## Ruddlesden–Popper Ti2Sr3O7, Ti-on-Sr antisite (Ti(Sr)), 4e site at (0, 0, 0.18), most favorable growth conditions for the defect
r²SCAN with HSE06 band edges results
remark: further charges may be stable
formation energy with Fermi level in mid gap: -1.96 eV

## β-ZrNBr, Gd substitutional on Zr (Gd(Zr)), Δμ at the growth limit of lowest defect ΔHf
r²SCAN+rVV10 with HSE06 band edges results
formation energy with Fermi level in mid gap: 0.85 eV

## rhombohedral TiSrO3 (space group R-3c), Nb substitutional on Ti (Nb(Ti)), Δμ at the growth limit of lowest defect ΔHf
r²SCAN with HSE06 band edges results
remark: further charges may be stable; By its imaginary polar vibration the perfect crystal would distort at 0 K, and these numbers are for the undistorted form
formation energy with Fermi level in mid gap: -1.57 eV

## CaV2O6 (space group C2/m), La on Ca's site, in the growth that favours it most
r²SCAN with HSE06 band edges results
remark: further charges may be stable
formation energy with Fermi level in mid gap: -0.11 eV

## Bi2Ti4O11 (space group C2/c), Al on Ti's site, site 8f at 0.15 0.26 0.02, in the growth that favours it most
r²SCAN with HSE06 band edges results
formation energy with Fermi level in mid gap: 0.45 eV

## cubic K3OI (space group Pm-3m), Ba substitutional on K (Ba(K)), Δμ at the growth limit of lowest defect ΔHf
r²SCAN+rVV10 with HSE06 band edges results
remark: further charges may be stable
formation energy with Fermi level in mid gap: 0.51 eV

## triclinic Nb2O5 (space group P1), W substitutional on Nb (W(Nb)), 1a site (0.71, 0.47, 0.0), most favorable growth conditions for the defect
r²SCAN with HSE06 band edges results
remark: further charges may be stable
formation energy with Fermi level in mid gap: -1.35 eV

## tetragonal Y2Ba3O6 (space group I4/mmm), K substitutional on Ba (K(Ba)), 4e site at (0, 0, 0.18), most favorable growth conditions for the defect
r²SCAN with HSE06 band edges results
formation energy with Fermi level in mid gap: -0.28 eV

## ferroelectric NbLiO3 (space group R3c), O vacancy (V(O)), Δμ at the growth limit of lowest defect ΔHf
r²SCAN with HSE06 band edges results
remark: further charges may be stable
formation energy with Fermi level in mid gap: -0.85 eV

## BaMg(CO3)2 (space group R-3c), V on Mg's site, in the growth that favours it most
r²SCAN with HSE06 band edges results
formation energy with Fermi level in mid gap: 0.69 eV

## Y3ONS2 (space group C2/m), P on S's site, site 4i at 0.36 0 0.53, in the growth that favours it most
r²SCAN with HSE06 band edges results
formation energy with Fermi level in mid gap: 1.42 eV

## tetragonal TiBaO3, Hf substitutional on Ba (Hf(Ba)), Δμ at the growth limit of lowest defect ΔHf
r²SCAN with HSE06 band edges results
remark: further charges may be stable; By its imaginary polar vibration the perfect crystal would distort at 0 K, and these numbers are for the undistorted form
formation energy with Fermi level in mid gap: -1.29 eV

## orthorhombic MgB2C2 (space group Cmce), B self-interstitial (B(i)), Δμ at the growth limit of lowest defect ΔHf
r²SCAN with HSE06 band edges results
remark: further charges may be stable
formation energy with Fermi level in mid gap: 3.28 eV

## Sn7GeO16 (space group Immm), Al on Sn's site, site 2a at 0 0 0, in the growth that favours it most
r²SCAN with HSE06 band edges results
remark: further charges may be stable
formation energy with Fermi level in mid gap: 1.62 eV

## orthorhombic Ti2CaO5 (space group Pbam), Nb substitutional on Ti (Nb(Ti)), lattice site 4h, frac. coords 0.12 0.64 0.5, in the growth limit where the defect forms most readily
r²SCAN with HSE06 band edges results
remark: further charges may be stable
formation energy with Fermi level in mid gap: -1.50 eV

## corundum-type In2O3 (space group R-3c), In self-interstitial (In(i)), Δμ at the growth limit of lowest defect ΔHf
r²SCAN with HSE06 band edges results
remark: further charges may be stable
formation energy with Fermi level in mid gap: -1.21 eV

## M-TaHoO4, Ta self-interstitial (Ta(i)), Δμ at the growth limit of lowest defect ΔHf
r²SCAN with HSE06 band edges results
formation energy with Fermi level in mid gap: 1.43 eV

## titanite-type TaAlCaO5, Ta-on-Al antisite (Ta(Al)), Δμ at the growth limit of lowest defect ΔHf
r²SCAN with HSE06 band edges results
remark: further charges may be stable
formation energy with Fermi level in mid gap: -1.73 eV

## triclinic BaAsF7 (space group P-1), O substitutional on F (O(F)), Wyckoff position 2i (0.13, 0.18, 0.58), at the chemical potential limit that most favours the defect
r²SCAN with HSE06 band edges results
formation energy with Fermi level in mid gap: 1.50 eV

## tetragonal In2AgAsS2 (space group I-4m2), Gd substitutional on Ag (Gd(Ag)), Δμ at the growth limit of lowest defect ΔHf
r²SCAN+rVV10 with HSE06 band edges results
remark: further charges may be stable
formation energy with Fermi level in mid gap: 0.90 eV

## orthorhombic ZrP2O7 (space group Pnnm), Mn substitutional on Zr (Mn(Zr)), Δμ at the growth limit of lowest defect ΔHf
r²SCAN with HSE06 band edges results
remark: further charges may be stable; The perfect crystal gains by a distortion that a defect or a carrier set off in another calculation, so it is probably unstable at 0 K, and these numbers are for the undistorted form
formation energy with Fermi level in mid gap: 0.76 eV

## Hf(HPO4)2·H2O (space group P21/c), H vacancy, site 4e at 0.33 0.77 0.33, in the growth that favours it most
r²SCAN+rVV10 with HSE06 band edges results
formation energy with Fermi level in mid gap: -0.22 eV

## cubic ZrMg6O8 (space group Fm-3m), F substitutional on O (F(O)), 24e site at (0.24, 0, 0), most favorable growth conditions for the defect
r²SCAN with HSE06 band edges results
remark: further charges may be stable; The perfect crystal gains by a distortion that a defect or a carrier set off in another calculation, so it is probably unstable at 0 K, and these numbers are for the undistorted form
formation energy with Fermi level in mid gap: -0.56 eV

## triclinic Sr3Ge2B6O16 (space group P-1), Al substitutional on Ge (Al(Ge)), Δμ at the growth limit of lowest defect ΔHf
r²SCAN with HSE06 band edges results
remark: further charges may be stable
formation energy with Fermi level in mid gap: -0.23 eV